Calculated properties

According to r2SCAN+rVV10, Li-Ta codoped zincblende GaN with 8.33% and 8.33% of the cations replaced, respectively (zero stress, one Ga40Li4Ta4N48 special quasirandom structure (SQS)) has a cell volume normalised by the number of cation sites of 23.12 Å3.
According to r2SCAN ΔSCF on r2SCAN+rVV10 geometries, a Ta atom (in C8H23N4Ta; bonded to 4 N, and to O of the surface) of the adsorbed product of the step O-Ta(NMe2)4* + H → O-Ta(NMe2)3(NMeCH2)* + H2 (earlier: Ta(NMe2)5 binds at O-H and loses NMe2 as HNMe2) on α-cristobalite SiO2(101) slab with single (Q3) silanols at a coverage of 4.9 nm⁻² (coverage 0.61 × 10¹⁴ cm⁻²) (remark: its lab check passed, but had no case like this; its calibration, in a metal, may not carry over; the product may have lower forms; less sure for a transition metal in a compound) has a binding energy E_b of the tantalum 4f7/2 level with respect to the vacuum level of the surface without adsorbates (calibrated to one measured line) of 29.78 eV.
According to RPBE, a regular Ge–O bond in the interfacial region of GeO2 on Ge(001) (1.4 Å into the amorphous GeO2 from interface 1, total charge 0, reaction: Ge-O + H2 → Ge-H + H-O) (remark: one path at one site in one model; may include a change elsewhere in the stack; not checked against measurements) has a barrier for the forward reaction of 1.58 eV, a reverse energy barrier of 1.86 eV and an energy of reaction (final minus initial state) of -0.28 eV.
At the RPBE//rev-vdW-DF2 level, the reaction (CH3)2NNH2* → N(CH3)2* + NH2* on Mo(110) precovered with 8.0 Cl per nm² (1.12 nm² cell) (remark: the barrier may be too high, as the path starts above the reactants' lowest state; the layer rearranges into a higher form than its reference, and a lower one may exist) shows a transition-state level on the energy profile, with the gas-phase reactant as zero of 2.19 eV and a transition-state destabilization relative to the clean surface, both energies referenced to the gas (positive = less stable) of 2.48 eV.
At the PBE0-D3(BJ)/SMD//B3LYP-D4 with 12 explicit outer waters level, the formation of [Ge(C2H4NO2)2(OH)3]⁻ from [Ge(C2H4NO2)2(OH)2] and H2O in aqueous solution with release of H⁺ (ligand, in any protonation state: glycinate) (remark: the same calculation in ωB97M-V/SMD missed its lab check; the method's mean absolute error on like measurements is 2.2 log units) shows an acidity constant pK_a at 25 °C of 10.2.
According to RPBE, a missing oxygen atom near the interface of o-HfO2(100) on a-SiO2 (1.9 Å into the amorphous SiO2 from interface 1, total charge 0, reaction: Si-Si + H2O → Si-OH + H-Si) (remark: one path at one site in one model; the bonds that change differ from those named; not checked against measurements) has a barrier for the forward reaction of 2.28 eV, a reverse energy barrier of 1.36 eV and an energy of reaction (final minus initial state) of 0.92 eV.
According to r2SCAN+rVV10, the reaction GeH3SiH3(g) → GeH2SiH3* + H* (dissociative adsorption; GeH2SiH3 goes to the Ge rest atom and H to the Ge adatom) at an adatom and the nearest rest atom (bare Ge and bare Ge) on clean Ge(111)-2×2 adatom surface (1.66 nm² surface cell) (remark: this method missed its lab check on barriers; a lower path may exist) has a surface reaction barrier from the adsorbed reactant, E_act of 0.68 eV, an energy of the transition state above the separated reactants of 0.31 eV, a barrier for the reverse reaction of 1.54 eV and a max(E_j − E_i) over all states i and later states j of the reaction path of 0.68 eV.
At the HISS level, a near-interface N vacancy with incorporated Cl in the Si3N4/Si(001) stack (at a depth of 0.1 Å in the Si from interface 1) (remark: one site in one model; a metastable level in HSE06; the same calculation in HSE06 missed its lab check) shows an ε(+2/+1) − E_VBM, Si of 0.45 eV.
At the hybrid DFT (HSE06) level, a C-on-Si antisite defect next to vanadium incorporated on the Si sublattice in 4H-silicon carbide in P63mc (4H polytype, charge 0, spin 1/2, on the quasi-cubic site of Si and the quasi-cubic site of Si, about C1 symmetry, nucleus: V with 4 C at 1.96 to 1.99 Å, part of the defect and with the most spin) shows a ∫(ρ↑ − ρ↓) dV over the atom's Voronoi cell of 1.025 electrons, a PAW-sphere s spin population of the atom of 0.010 electrons and a N_d↑ − N_d↓ in the atom's PAW sphere of 0.993 electrons.
At the harmonic transition-state theory on RPBE//rev-vdW-DF2 level, the HCl(a) → Cl(a) + H(a) step on a tetragonal WSi2(112) slab with Si termination and a pre-existing N adlayer of 7.2 atoms per nm² (surface cell area 1.24 nm²) (remark: the surface itself rearranges; the saddle has no imaginary mode on a rigid slab) shows a 300 °C reverse rate constant per site at unit coverages, log10(k/s⁻¹) of -3.8.
At the r2SCAN ΔSCF on r2SCAN+rVV10 geometries level, an I atom (bonded to Si, and to W of the surface; one of 2 alike) of intact adsorbed SiH2I2 on uncovered (110) face of tungsten (coverage 0.88 × 10¹⁴ cm⁻²) (remark: not checked against measurements; at best metastable, as a reacted form is lower) shows a BE(I 3d5/2) + Φ(adsorbate-free surface) − BE(I 3d5/2, I bonded to Si in SiH2I2 gas) of -2.10 eV, an I 3d5/2 BE shift, initial-state part (adsorbate-free surface WF added, reference: I bonded to Si in gas-phase SiH2I2) of 0.82 eV and an I 3d5/2 BE shift due to final-state effects, referenced to I bound to Si in SiH2I2 vapor (WF of the adsorbate-free surface added to the BE) of -2.92 eV.
According to r2SCAN ΔSCF on r2SCAN+rVV10 geometries, a surface N atom (bonded to H and 3 Ga; level with the adsorbate-free surface's top heavy atom) beside the adsorbed product of the step N2H4 → NHNH2* + H* (N2H4 dissociates at a bond to H) on clean (10-10) surface of GaN (coverage 1.01 × 10¹⁴ cm⁻²) (remark: its lab check passed, but had no case like this; the product may have lower forms) has a binding energy E_b of the nitrogen 1s level with respect to the vacuum level of the surface without adsorbates (calibrated to one measured line) of 402.69 eV, a N 1s binding energy shift relative to the substrate peak of 0.90 eV, a N 1s XPS shift due to initial-state effects, measured from the substrate's own peak of 0.18 eV and a final-state component of the N 1s CLS (referenced to the substrate line) of 0.72 eV.
According to transition-state theory on PBEsol with r2SCAN+rVV10's prefactor, a single Mo adatom at a B step (with a triangular microfacet) of Ag(111) (remark: the same calculation in r2SCAN+rVV10 missed its lab check on barriers; the adatom is metastable, as it's lower once it enters or rearranges the surface) has an interlayer mass-transport rate per path, hopping mechanism, downward, at 25 °C of 1300 s⁻¹, an interlayer mass-transport rate per path, hopping mechanism, downward, at 100 °C of 84000 s⁻¹, an interlayer mass-transport rate per path, hopping mechanism, downward, at 250 °C of 9.8e+06 s⁻¹ and an interlayer mass-transport rate per path, hopping mechanism, downward, at 400 °C of 1.4e+08 s⁻¹.
According to RPBE//r2SCAN+rVV10, the etch step (*Si)SiBr3 + HBr(g) → *SiH + SiBr4(g) (HBr breaking the last Si-Si back bond) on slab of Si(111) whose top-layer atoms are each capped with one H (1.15 nm² surface cell) (remark: not checked against measurements) has a reactant adsorption energy (negative if bound) of 0.07 eV and an E(separated products) − E(separated reactants) of -1.00 eV.
According to ωB97M-V//ωB97X-D3(BJ), the gas-phase dissociation Co(CO)(NO)(py) → Co(CO)(py) + NO (py: pyridine) (remark: not checked against measurements; spin-contaminated) has a bond strength (BDE, 0 K) of 1.59 eV.
According to hybrid DFT (HSE06), Mo incorporated on the In sublattice next to an In monovacancy in c-indium oxide (charge +1, spin 1/2, on the In site with 6 O at a mean 2.18 Å and the In site with 6 O at a mean 2.19 Å, about C1 symmetry, nucleus: O with 3 In at 2.16 to 2.30 Å, with the most spin) (remark: this charge is never the stable one) has a ¹⁷O principal hyperfine coupling constant (smallest in magnitude) of 83.9 MHz, an intermediate-magnitude principal value of the ¹⁷O hyperfine tensor of 84.5 MHz, a ¹⁷O principal hyperfine coupling constant (largest in magnitude) of -302 MHz and a core spin-polarisation contribution to A_iso(¹⁷O) of 111 MHz.
At the LAK on r2SCAN geometries level, a Ga atom (neighbours O at 1.97, 1.97, 2.00 and 2.16 Å; nearest metal Zn at 2.93 Å; 1.99 Å from the defect) with the most spin in its sphere at an O vacancy holding one H (charge 0; as H on metal; the missing O was bonded to 1 In, 1 Ga and 1 Zn; nearest metals Zn at 1.7 Å, Ga at 2.0 Å, In at 2.6 Å, Ga at 3.1 Å and Ga at 3.3 Å) in amorphous oxide with a metal composition of In:Ga:Zn = 1:2:1 (remark: not checked against measurements; a learned potential made the glass; it may ionize in a larger cell; the isotropic part lacks core polarization; this form is never the stable one in HSE06) shows an isotropic component of the ⁶⁹Ga hyperfine coupling tensor of 3364 MHz, a ⁶⁹Ga principal hyperfine coupling (smallest in magnitude) of 3296 MHz, an intermediate-magnitude principal component of the gallium-69 hyperfine interaction of 3297 MHz and a largest-magnitude ⁶⁹Ga A-tensor principal component of 3498 MHz.
According to r2SCAN+rVV10, the reaction O-H* + Ga(NMe2)3 → O-Ga(NMe2)2* + HNMe2 (first ligand exchange) on β-phase Ga2O3(010) surface after hydroxylation, with areal densities of 5.8 nm⁻² for terminal OH and 5.8 nm⁻² for bridging OH (1.37 nm² surface cell) (remark: a surface atom is also pulled from its site; other bonds change too) has a ZPE(separated products) − ZPE(separated reactants) of 0.02 eV.
At the LAK on r2SCAN geometries level, an H atom (neighbours Ga at 1.69 Å (which has 4 O), Ga at 1.88 Å (4 O); nearest O at 2.39 and 2.42 Å) at an O vacancy holding one H (charge +1; as H on metal; the missing O was bonded to 4 Ga; nearest metals Ga at 1.9 Å, Ga at 2.1 Å, Ga at 2.5 Å, Ga at 2.7 Å and Ga at 3.0 Å) in amorphous In-Ga-O with In:Ga = 1:5 (remark: such values missed their lab check, which had only other elements; a learned potential made the glass; the structure isn't a minimum in HSE06; includes a lasting rearrangement of the glass) shows an electric quadrupole coupling constant C_Q of the ²H nucleus of 0.043 MHz and an asymmetry η_Q of the quadrupole coupling tensor of 0.86.
According to DD-r2SCAN, interstitial Te in cadmium telluride (M_tot = 0 μ_B at q = +2, M_tot = 1 μ_B at q = +1) (remark: the same atoms are lower as another defect; one vibration describes it poorly; the carrier changes its orbital on the way; from an extrapolated curve; such barriers missed their lab check, and real ones can be far lower) has a classical electron trapping barrier from configuration-coordinate potential energy curves, defect charge +2 before capture of 0.25 eV, a Marcus electron-capture barrier, q = +2 of 0.09 eV and a Marcus activation energy for hole capture by the defect in charge state +1 of 0.21 eV.
At the harmonic transition-state theory on RPBE//rev-vdW-DF2 level, the reaction Al(C2H5)(dmap)* → Al(dmap)* + C2H5* on Al-terminated NiAl(100) (dmap: 1-dimethylamino-2-propoxide) (remark: the barrier may be far too high, as the path may not begin at the reactant's lowest pose; no saddle, as the path falls straight to the products) shows a log10(k_f/s⁻¹) at 200 °C of 9.3, a log10(k_f/s⁻¹) at 300 °C of 9.8, a log10(k_f/s⁻¹) at 400 °C of 10.2 and a 300 °C reverse rate constant per site at unit coverages, log10(k/s⁻¹) of 4.8.
At the rev-vdW-DF2//r2SCAN+rVV10 level, the ligand transfer F* + Al(CH3)3 → CH3* + AlF(CH3)2, which hands CH3 to a top Mg atom (originally bonded to 5 F; already with 1 CH3 in place of as many F) on (110) surface of MgF2 (1.58 nm² surface cell) (remark: not checked against measurements) shows an adsorption energy before reaction (negative if bound) of -1.12 eV.
According to DFT (r2SCAN), Zr on Nb's site in amorphous NbN (mean over sites) (remark: a learned potential made the glass) has an atoms-in-molecules (AIM) charge on Zr of 1.88 e, a Bader volume of Zr of 11.9 Å3, a Zr magnetic moment of 0 μB and a nearest-neighbor distance of Zr of 2.18 angstrom.
According to ωB97M-V//ωB97X-D3(BJ), the vapor-phase conversion of RhCl3 into Rh(C2H5)Cl3I via CH3CH2I oxidative addition (remark: this method missed its lab check on transition metals' reaction enthalpies; a ground state's spin is unsure; a species has a lower, rearranged form) has a H(products) − H(reactants) at 298 K of -27.3 kJ/mol, a ΔG_rxn (100 °C, 1 bar) of 33.1 kJ/mol, a ΔG_rxn (200 °C, 1 bar) of 49.5 kJ/mol, a ΔG_rxn (300 °C, 1 bar) of 65.7 kJ/mol and a ΔG_rxn (400 °C, 1 bar) of 81.6 kJ/mol.